DFT results

1. FeNb2S6 (Cm), +1.6% uniaxial strain along [010], other dimensions held: DFT (LDA) mean electron mass 0.49 electron masses
2. rhombohedral perovskite lanthanum aluminate: DFT-r2SCAN mean electron mass 0.71 electron masses
3. YIn₃AlN₅ (Imm2, orthorhombic): mBJ mean electron mass 0.22 electron masses
4. PbHOBr (P6₃mc, hexagonal): DFT-PBEsol mean electron mass 0.43 electron masses
5. Rb4AuI2Cl (P-1): DFT-PBEsol (remark: doubtful) mean electron mass 0.81 electron masses
6. SrPtSb₂O₆ (R3, rhombohedral): DFT-r2SCAN (remark: doubtful: it relaxed to a cell whose proportions differ from the given one's by over 8%) mean electron mass 0.79 electron masses
7. C6H6N2O2S (P-1): SG4 mean electron mass 2.54 electron masses
8. tetragonal tungsten bronze K₂LaNb₅O₁₅ (P4/mbm, tetragonal), -3.6% biaxial (001) strain at constant perpendicular cell length: DFT-HSE06 mean electron mass 0.72 electron masses
9. FrKMnF₅ (Pmmm, orthorhombic), under +1.8% shear between [001] and [100]: DFT-HSE06 (remark: doubtful) mean electron mass 8.30 electron masses
10. Ga2Se2Te (I41md), +1.5% biaxial strain in the (001) plane, other dimensions held: DFT (LDA) mean electron mass 0.35 electron masses
11. Cu₄B₄TeSSe₆ (P1, triclinic): BEEF-vdW mean electron mass 0.31 electron masses
12. GeH8 (I-4m2), at 1 GPa: vdW-DF mean electron mass 1.15 electron masses
13. BaCa2InO4F (I4/mcm): DFT-PBEsol mean electron mass 0.45 electron masses
14. KBa₂O₆I (R3̄, rhombohedral): DFT-r2SCAN mean electron mass 0.62 electron masses
15. SrAg₂S₂ (C2/c, monoclinic): r2SCAN+SOC mean electron mass 0.29 electron masses
16. CaAgAuSiTe₃Se (P1, triclinic): TASK mean electron mass 0.52 electron masses
17. 1T-hafnium disulfide (P3̄m1, trigonal), +1% [0001] uniaxial strain: HSE06+D3 mean electron mass 0.58 electron masses
18. alpha-vanadium pentoxide, under +4.5% shear between [001] and [010]: DFT-PBEsol mean electron mass 2.70 electron masses
19. Zn3InAlSe6 (R3), +1.5% biaxial strain in the (0001) plane: DFT-PBEsol mean electron mass 0.13 electron masses
20. Cs₂Al₂Se₃S (Pm, monoclinic): DFT-r2SCAN mean electron mass 0.35 electron masses
21. K₃NaAg₂SbBi (Imm2, orthorhombic): DFT-r2SCAN mean electron mass 0.29 electron masses
22. Cs2ZrClBr5 (I4mm): DFT-HSE06 (remark: doubtful) mean electron mass 1.75 electron masses
23. C₈H₂F₄O₄ (C2/m, monoclinic), under 4.5 GPa: DFT (LDA) (remark: doubtful) mean electron mass 3.12 electron masses
24. CsCl₃ (R3̄m, rhombohedral): TASK mean electron mass 3.57 electron masses
25. HfSnO4 (P-4m2), at 6 GPa: DFT-r2SCAN mean electron mass 0.32 electron masses
26. H3PO4 (Cm), at 2 GPa: r2SCAN+D4 mean electron mass 0.49 electron masses
27. K2TlPO4 (Imm2), +1.5% biaxial strain in the (001) plane, other dimensions held: DFT-r2SCAN (remark: doubtful) mean electron mass 0.99 electron masses
28. FeGe₂C₆P₆ (P3̄1m, trigonal): rVV10 (remark: doubtful) mean electron mass 0.61 electron masses
29. C2CdN2 (P42/mnm): HSE06+D3 mean electron mass 0.87 electron masses
30. orthorhombic cadmium titanate (Pnma, orthorhombic), -1.6% [001] uniaxial strain: DFT-r2SCAN (remark: doubtful) mean electron mass 0.90 electron masses
31. Rb₄WO₅ (I4, tetragonal), lattice parameters set to Cs₄WO₅ values: DFT-PBEsol mean electron mass 0.57 electron masses
32. C₄H₅N₃O₂ (P1, triclinic), under 4 GPa: HSE06+D3 (remark: doubtful) mean electron mass 2.47 electron masses